Calculated properties

rhombohedral ZnSi (space group R3̄m); r2SCAN; density of states within about 0.2 eV of the Fermi level: 0.355 states/eV per atom; Drude plasma energy (mean over directions): 11.92 eV; Drude plasma energy (in the basal plane): 12.11 eV; Drude plasma energy (along c): 11.53 eV; resistivity times mean free path, ρλ (mean over directions): 5.316 10⁻¹⁶ Ω m²; resistivity times mean free path, ρλ (in the basal plane): 5.144 10⁻¹⁶ Ω m²
trigonal PdAuSn₂ (space group P3̄m1); HSE06; density of states within about 0.2 eV of the Fermi level: 0.284 states/eV per atom
hexagonal FeGe (space group P6/mmm), -3.6% strain along [11̄00], no Poisson relaxation; r2SCAN; magnetic moment: 1.06 μB per atom; vs measured: unstrained FeGe (B20, P213): saturation moment per atom = 0.5 μB (bulk, field-saturated helimagnet)
tetragonal ScIrSi₃ (space group I4mm), using the YIrSi₃ cell parameters; r2SCAN; density of states within about 0.2 eV of the Fermi level: 0.278 states/eV per atom
SrMg2As2O8 (space group R-3); AK13; mean electronic relative permittivity: 2.801; long-wavelength refractive index (mean over directions): 1.673; birefringence (extraordinary less ordinary index): -0.019
rhombohedral BaB₂HfO₆ (space group R3̄), +1% [112̄0] uniaxial strain; PBEsol (remark: without LO-TO splitting); highest zone-center phonon: 1247 cm⁻¹
rhombohedral Rb₃CrO₃F₃ (space group R3); HISS; volume: 17.9 Å³ per atom
monoclinic Pb₅SnTe₆ (space group C2/m), +2.25% isotropic strain within the (100) plane; rev-vdW-DF2; energy relative to the unstrained cell: 6.074 meV/atom; mean in-plane stress, positive in tension: 1.193 GPa
cubic CoZn (space group Pm3̄m); r2SCAN; density of states within about 0.2 eV of the Fermi level: 1.561 states/eV per atom; mean Fermi velocity: 2.534 10⁵ m/s; spin polarisation near the Fermi level: -72.52 %
BaWAs3 (space group C2/m), at 1.5 GPa; HSE06; density of states within about 0.2 eV of the Fermi level: 0.248 states/eV per atom
rhombohedral YTi₃Al₈ (space group R3m); MACE-MPA-0 (machine-learned potential); lowest optical phonon at the zone centre (negative if imaginary): 71.03 cm⁻¹
orthorhombic RuPtAgAl₃ (space group Amm2); HSE06; calculated band gap: 0.00 eV